Simulation summary

We ran r2SCAN+rVV10 on Br2 Pd1 S1 (P-1, No. 2) and found that its total magnetic moment per atom is 0.0 Bohr magnetons per atom.
When As2 Fe2 Rb1 (I4/mmm, No. 139) is calculated with PBEsol (remark: the magnetic order is undecided), the total magnetic moment per atom is 0.0 Bohr magnetons per atom.
We ran r²SCAN on Fe1 K2 O5 Rb1 (I4/mcm, No. 140) and found that its total magnetic moment per atom is 0.1 Bohr magnetons per atom.
When Na4 Se4 Sn1 (P-421c, No. 114) is calculated with PBE, the total magnetic moment per atom is 0.0 Bohr magnetons per atom.
When La1 Li3 O3 (R-3, No. 148) is calculated with HSEsol, the total magnetic moment per atom is 0.0 Bohr magnetons per atom.
We ran r²SCAN on Co4 Nb1 Sn2 Y1 (I41/amd, No. 141) and found that its total magnetic moment per atom is 0.5 Bohr magnetons per atom.
We ran r2SCAN+rVV10 on Cl1 Rh1 Te1 (P2/m, No. 10) (remark: the magnetic order is undecided) and found that its total magnetic moment per atom is 0.1 Bohr magnetons per atom.
We ran r²SCAN on Na2La4Cd2O9 (R-3m) and found that its total magnetic moment per atom is 0.0 Bohr magnetons per atom.
We ran r2SCAN+rVV10 on Cu1 Na5 O2 S1 (P4/mmm, No. 123) and found that its total magnetic moment per atom is 0.0 Bohr magnetons per atom.
We ran r2SCAN+rVV10 on B1 Na1 O2 (P21/c, No. 14) and found that its total magnetic moment per atom is 0.0 Bohr magnetons per atom.
We ran PBE on H1 I1 Na2 O1 (Cmcm, No. 63) and found that its total magnetic moment per atom is 0.0 Bohr magnetons per atom.
We ran PBE on Bi4 Br2 Ir1 (I4/m, No. 87) and found that its total magnetic moment per atom is 0.0 Bohr magnetons per atom.
We ran r2SCAN+U on NaTiF4 (Pbcn) and found that its total magnetic moment per atom is 0.0 Bohr magnetons per atom.
When Mn2 P2 U1 (I4/mmm, No. 139) is calculated with r²SCAN, the total magnetic moment per atom is 0.0 Bohr magnetons per atom.
When Gd3Cu3Sb4 (I-43d) is calculated with r²SCAN, the total magnetic moment per atom is 0.7 Bohr magnetons per atom.
We ran r²SCAN on Bi1 Cs1 O2 (P21/c, No. 14) and found that its total magnetic moment per atom is 0.0 Bohr magnetons per atom.